According to r2SCAN, Zr2Co2In (P4/mbm) has a shortest Co–Co bond length of 2.40 angstrom, a first-neighbor distance r(Zr–Co) of 2.71 angstrom and a first-neighbor distance r(Co–In) of 2.89 angstrom.
According to r2SCAN+rVV10, C5H5ClCuN3O2 (P21/c) has a first-neighbor distance r(N–H) of 1.01 angstrom, a first-neighbor distance r(C–H) of 1.08 angstrom, a first-neighbor distance r(O–N) of 1.23 angstrom, a first-neighbor distance r(C–N) of 1.33 angstrom, a shortest C–C bond length of 1.36 angstrom and a first-neighbor distance r(Cu–N) of 1.95 angstrom.
At the r2SCAN level, GaAu3Cu12 (P4/mmm) shows a shortest Cu–Cu bond length of 2.56 angstrom, a first-neighbor distance r(Cu–Ga) of 2.56 angstrom and a first-neighbor distance r(Cu–Au) of 2.63 angstrom.
According to r2SCAN, BaSrZn4 (Immm) has a shortest Zn–Zn bond length of 2.60 angstrom, a first-neighbor distance r(Ba–Zn) of 3.41 angstrom and a first-neighbor distance r(Sr–Zn) of 3.42 angstrom.
According to r2SCAN, Ga3AuZr2 (Cm) has a first-neighbor distance r(Au–Ga) of 2.50 angstrom, a shortest Ga–Ga bond length of 2.51 angstrom and a first-neighbor distance r(Zr–Ga) of 2.90 angstrom.
According to r2SCAN, Ag4TeS (C2/c) has a first-neighbor distance r(Ag–S) of 2.56 angstrom and a first-neighbor distance r(Ag–Te) of 2.86 angstrom.
According to r2SCAN, Ba2CuUO6 (I4/mmm) has a first-neighbor distance r(Cu–O) of 1.98 angstrom, a first-neighbor distance r(U–O) of 2.02 angstrom and a first-neighbor distance r(Ba–O) of 2.89 angstrom.
At the r2SCAN+rVV10 level, Si2PoSe3 (Cm) shows a first-neighbor distance r(Si–Se) of 2.29 angstrom and a first-neighbor distance r(Si–Po) of 2.60 angstrom.
At the r2SCAN level, La5Rh3In2 (I213) shows a first-neighbor distance r(Rh–In) of 2.84 angstrom and a first-neighbor distance r(La–Rh) of 2.86 angstrom.
At the r2SCAN level, Zn3Pt2Ge2 (P63/mmc) shows a first-neighbor distance r(Pt–Zn) of 2.43 angstrom, a shortest Zn–Zn bond length of 2.51 angstrom and a first-neighbor distance r(Pt–Ge) of 2.65 angstrom.
At the r2SCAN level, GaNi6Mn (P4/mmm) shows a first-neighbor distance r(Ni–Ga) of 2.50 angstrom, a shortest Ni–Ni bond length of 2.50 angstrom and a first-neighbor distance r(Mn–Ni) of 2.51 angstrom.
According to r2SCAN, MgCu3Ba2F14 (P-1) has a first-neighbor distance r(Cu–F) of 1.86 angstrom, a first-neighbor distance r(Mg–F) of 2.05 angstrom and a first-neighbor distance r(Ba–F) of 2.61 angstrom.
According to r2SCAN, Hf6SiBi2 (P-62m) has a first-neighbor distance r(Hf–Si) of 2.65 angstrom and a first-neighbor distance r(Hf–Bi) of 2.96 angstrom.
According to r2SCAN, NpBi3Ag3S8 (R-3m) has a first-neighbor distance r(Np–S) of 2.72 angstrom, a first-neighbor distance r(Ag–S) of 2.77 angstrom and a first-neighbor distance r(Bi–S) of 2.83 angstrom.
According to r2SCAN+rVV10, IrPt2Te6 (C2/m) has a first-neighbor distance r(Ir–Te) of 2.64 angstrom and a first-neighbor distance r(Pt–Te) of 2.68 angstrom.
At the r2SCAN level, Cu2ZrLa (P4/mmm) shows a shortest Cu–Cu bond length of 2.76 angstrom, a first-neighbor distance r(Zr–Cu) of 2.76 angstrom and a first-neighbor distance r(La–Cu) of 3.24 angstrom.